Compound & System & Functional & Remark & Smallest pseudocubic lattice constant [Å] & Intermediate pseudocubic lattice parameter [Å] & Largest of the three pseudocubic cell lengths [Å] \\
\hline
P21/c monoclinic phase of Hf0.5Zr0.5O2 with Be dopants at 3.12% of cation sites and charge-neutralizing O vacancies at 1.56% of sites & clamped to the polar phase's (001) plane at -2% biaxial strain, in its own lowest orientation, one quasi-random Zr16Hf15BeO63 cell & LDA & not checked against measurements & 4.895 & 5.087 & 5.296 \\
monoclinic Hf0.5Zr0.5O2 of space group P21/c doped with Y at a 3.12% cation-site fraction and H at a 1.56% anion-site fraction & stress-free, one quasi-random Zr16Hf15YO63H cell & LDA & not checked against measurements & 5.078 & 5.163 & 5.238 \\